Calculated properties

Compound; Method; Remark; Result
Mo₀.₇₄Al₀.₂₆ amorphous alloy; DFT (r2SCAN); a learned potential made the glass; "density 8.222 g/cm^3; average atomic coordination 12.58; average bond length 2.835 Å; formation energy per atom 0.116 eV/atom"
glassy Si33Ge32Te35; r²SCAN+rVV10; a learned potential made the glass; density 4.62 g/cm^3
a-Se₀.₄₃Ge₀.₃₄Si₀.₂₃; r²SCAN+rVV10; a learned potential made the glass; "density 4.147 g/cm^3; modulus of elasticity 38.271 GPa; average atomic coordination 3.127; average bond length 2.399 Å; formation energy per atom -0.134 eV/atom"
amorphous Al61Ba39 oxynitride with 17% N; r²SCAN+rVV10; a learned potential made the glass; "density 4.274 g/cm^3; modulus of elasticity 81.114 GPa; average cation coordination 5.150; average bond length 2.319 Å; formation energy per atom -2.851 eV/atom"
a-Se₀.₅₈Ge₀.₃₅Sb₀.₀₇; r²SCAN+rVV10; a learned potential made the glass; "density 4.680 g/cm^3; modulus of elasticity 21.831 GPa; average atomic coordination 2.771; average bond length 2.472 Å; formation energy per atom -0.168 eV/atom"
a-Te₀.₇₅Ga₀.₁₅Sb₀.₁; a learned potential; -; "density 5.658 g/cm^3; atomic number density ρ0 28.792 atoms/nm³; average coordination number Z 2.803"
Fe₀.₆₈B₀.₂₅Sc₀.₀₇ amorphous alloy; DFT (r2SCAN); a learned potential made the glass; density 6.68 g/cm^3
a-Hf₀.₅₄Y₀.₄₆O₁.₇₇; r²SCAN+rVV10; a learned potential made the glass; density 7.63 g/cm^3